## N/Cu(111) at a coverage of 13.7 atoms/nm², recoil ejection of N from the surface, T = 0 K, cell area A = 0.66 nm², E<sub>recoil</sub> = 6.271 eV, outward and ⊥ surface, outermost N bound to 4 substrate Cu atoms, single trajectory
r2SCAN molecular dynamics results
remark: may be off, as the trajectory didn't conserve energy well
rise of the N (at 5.93 fs): 0.54 Å
rise of the N (at 12.76 fs): 1.07 Å
rise of the N (at 20.07 fs): 1.50 Å
rise of the N (at 32.52 fs): 2.01 Å
rise of the N (at 48.82 fs): 2.50 Å
rise of the N (at 71.28 fs): 3.04 Å